First-principles data

* InGa4As2Sb3 (100) surface (space group I-4m2), 8.5 Å thick layer: HSE06 electron affinity 3.9 eV
* Sn2Ge3Se4Te (010) surface (space group Cm), 8.2 Å thick layer: PBEsol electron affinity 4.1 eV
* WMoSeTe3 (space group Pmn21), two-dimensional crystal, 1-layer slab: r²SCAN+rVV10 (remark: doubtful) electron affinity 4.0 eV
* KBiO2 (100) surface (space group C2/c), 6.4 Å thick layer: r²SCAN electron affinity 2.5 eV